At the PBEsol on r2SCAN+rVV10 geometries level, an unsupported 6-cation-layer (111) slab cleaved from ferroelectric o-Hf₀.₅Zr₀.₅O₂ (Pca21) (polar axis c, Hf and Zr in alternate planes, 1×2 cell, with 2 × (OH⁻ added on the positive face and H⁺ added on the negative face), doped with 1 Si for Hf per 91 Å² cell, dopants in the outermost cation layer at the polarization's positive face) (remark: not checked against measurements; includes a lasting rearrangement of the host) shows a Si incorporation energy with uptake of α-cristobalite SiO2 and release of monoclinic HfO₂ of 0.554 eV per Si.
At the HSE06 on r2SCAN+rVV10 geometries level, Pca2₁ ZrO₂ with Y on 3.12% and V on 3.12% of the cation sites (fully relaxed, one Zr₃₀YVO₆₄ SQS, uniform switching through the tetragonal P4_2/nmc structure) (remark: not checked against measurements) shows a polarisation switching barrier of 21.0 meV per formula unit.
According to r2SCAN + T-matrix and Boltzmann transport, carbon at an interstitial site in monoclinic gallium oxide (defects of charge +4, no scattering by free electrons or holes, mean over crystal directions) (remark: this method missed its lab check on dopants that give free carriers; the defect's scattering is probably a little low) has a critical defect density nc for a 10% loss of lattice thermal conductivity (LTC) at 300 K of 7e+18 cm^-3 and a critical defect density nc for a 50% loss of lattice thermal conductivity (LTC) at 300 K of 1e+20 cm^-3.
At the r2SCAN+rVV10 level, the band of the Si-O stretch of OH bonded to Si (mixed with the bend of OH bonded to Si; motion of the slab's own bonds; 5 modes per cell) at the reacting site after the step O-H* + HfCl4 → O-HfCl3* + HCl on Si(111)–OH at 100% coverage of the Si atop sites (1.2 nm² surface cell) (remark: an idealized termination; the product may have lower forms) shows an intensity-weighted mean harmonic frequency of 817 1/cm and a vibrational wavenumber in the harmonic approximation with hydrogen exchanged for deuterium of 841 1/cm.
According to DD-r2SCAN, Al on Ti's site in tetragonal SrTiO3 (I4/mcm) (net spin 1 μB at charge 0 and 0 μB at charge -1) (remark: one charge is never the lowest (negative U); depends on the cell's size; may include a distortion of the host itself; such values missed their lab check) has an effective phonon energy at charge 0, 0/-1 configuration coordinate of 28 meV, a ΔE_rel at q = -1, initial geometry q = 0 of 1.24 eV, a Huang-Rhys parameter for charge state -1, from the relaxed geometry of charge state 0 of 34, an effective phonon energy at charge -1, 0/-1 configuration coordinate of 30 meV and an emission FWHM at 0 K for electron capture in charge state 0 of 0.55 eV.
According to r2SCAN, interstitial Fe in monoclinic HfO2 (P21/c) (net spin 2 μB at charge 0 and 1 μB at charge -1) (remark: from an extrapolated curve; such barriers missed their lab check, and real ones can be far lower) has a Marcus barrier height for electron trapping at the defect with charge 0 of 0.03 eV.
At the r2SCAN ΔSCF level, an O atom (neighbours Ga at 1.97 Å (which has 4 O), Zn at 1.98 Å (3 O), Zn at 1.99 Å (4 O), Zn at 2.09 Å (3 O); 2.62 Å from the defect) at an O vacancy holding one H (charge +1; as H on metal; the missing O was bonded to 1 Ga and 3 Zn; nearest metals Ga at 1.8 Å, Zn at 2.0 Å, Zn at 2.5 Å, Zn at 2.7 Å and Ga at 3.2 Å) in gallium zinc oxide (amorphous, 1 Ga per 5 Zn) (remark: not checked against measurements; a learned potential made the glass; without the cell's charged background, about 0.2 eV higher per unit of positive charge) shows an O 1s core-level binding energy shift relative to the O average in the defect-free film of 0.84 eV.
According to PW6B95-D3(BJ)//ωB97X-D3(BJ), the product complex for the gas-phase abstraction reaction SiH₃N(CH₃)₂ + O → SiH₃N(CH₂)(CH₃) + OH (S = 1) (remark: not checked against measurements) has an enthalpy relative to the separated reactants at 298 K of -68.2 kJ mol⁻¹.
At the HSE06 on r2SCAN+rVV10 geometries level, the antipolar Pbca phase of HfO₂ with La and Ta substituted on 6.25% and 6.25% of the cation sites, respectively (-2% biaxial strain relative to the polar phase's (001) plane, lowest-energy orientation for this phase, one Hf₂₈La₂Ta₂O₆₄ SQS cell) (remark: not checked against measurements) shows a HOMO offset relative to the polar Pca2_1 film, with levels aligned at the anions of -0.06 eV and a CBO with respect to the polar Pca21 film, aligned at the anions of -0.19 eV.
At the r2SCAN ΔSCF on r2SCAN+rVV10 geometries level, a C atom (bonded to H and 2 C, and to 2 Pd of the surface) of intact adsorbed Ru(EtCp)2 on bare Pd(111) (coverage 0.95 per nm²) (remark: not checked against measurements; partly dissociated, with a bond stretched by over 18%) shows a carbon 1s core-electron binding energy plus the adsorbate-free surface's work function, relative to C bonded to H, 2 C and Ru in gas-phase bis(ethylcyclopentadienyl)ruthenium(II) (1.43, 1.43 and 2.18 Å from its heavy neighbours) of -0.41 eV, an initial-state part of the C 1s shift (relative to C bonded to H, 2 C and Ru in gaseous Ru(EtCp)2, 1.43, 1.43 and 2.18 Å from its heavy neighbours, after adding the adsorbate-free surface's work function) of 2.18 eV and a final-state (screening) part of the C 1s shift (relative to C bonded to H, 2 C and Ru in gaseous Ru(EtCp)2, 1.43, 1.43 and 2.18 Å from its heavy neighbours, after adding the adsorbate-free surface's work function) of -2.59 eV.
At the HSE06-D3//r2SCAN+rVV10 level, SiMe2(NMe2)2 adsorbed on hydroxylated bixbyite In2O3(111), with 3.4 bridging OH per nm² (coverage 0.56 per nm², intact) (remark: not checked against measurements) shows an adsorption energy, negative when adsorption is favourable of -1.19 eV.
According to r2SCAN, Mo at the coincidence-lattice interface between Ir(111) and Si-terminated 3C-SiC(111) (0.77 nm² of interface per solute atom, surface cell ratio 4:3, relative rotation 30°, residual SiC strain 1.9% / 1.9%) (remark: not checked against measurements; an idealized interface, with no sites tried inside the SiC) has a minimum segregation energy over all sites, relative to a substitutional site in bulk Ir (negative if bound) of -0.04 eV.
At the r2SCAN on HSE06 geometries level, a complex of silicon-site boron and silicon-site germanium in beta-silicon nitride (No. 176) (charge 0, spin 1/2, about Cs symmetry, nucleus: N with 3 Si at 1.74 to 1.75 Å, 2.81 Å from the atom with the most spin, mean of 2 alike) shows a ¹⁴N nuclear quadrupole coupling constant of -1.46 MHz and a spin density integrated over the atom's Voronoi cell of 0.088 electrons.
According to HSE06, Au on Ge's site in diamond-cubic Ge (Fd-3m) (at the measured lattice, charge 0, spin 1/2, about Cs symmetry, nucleus: Au with 4 Ge at 2.42 to 2.48 Å, part of the defect, 2.48 Å from the atom with the most spin) (remark: sensitive to the k-mesh) has a spin density integrated over the atom's Voronoi cell of 0.151 electrons, a local s-channel spin population (PAW-sphere projection) of -0.002 electrons, a spin-up minus spin-down p occupation in the atom's PAW sphere of 0.062 electrons and an atomic d spin population ρd (PAW sphere) of 0.041 electrons.
At the LAK on r2SCAN geometries level, an O atom (bonded to 2 In and 2 Ga at 1.88 to 2.29 Å) in indium gallium oxide (amorphous, 3 In per 1 Ga) (quenched sample no. 6, free of defects) (remark: such values missed their lab check; a learned potential made the glass; the sign means little, as η is near 1) shows a C_Q (e²qQ/h) of ¹⁷O of -2.62 MHz.
At the rev-vdW-DF2 level, a bilayer of GaSe-type Ga2SeTe (Te-Ga-Ga-Se from the bottom) on ZrSe2 in AbC AbbA stacking (sites lettered from the bottom, anions in capitals, strained to a common lattice) (remark: not checked against measurements; rough, as the gap is nearly or fully closed) shows a valence-band maximum (VBM) vs. vacuum above the slab of -5.305 eV and a vacuum-aligned CBM (top-side vacuum reference) of -5.305 eV.